Formula & Symmetry & Case & Theory & Volume [Å³/atom] \\
\hline
YLuSi$_{2}$O$_{7}$ & C2 & uniaxial strain ε = -0.8% along [001] & PET-MAD-S 1.6 (machine-learned potential) & 13 \\
molybdenum chromium silicide (Mo$_{3}$Cr$_{3}$Si$_{2}$) & R32 & uniaxial strain ε = +1.5% along [0001] & GGA-PBE & 13 \\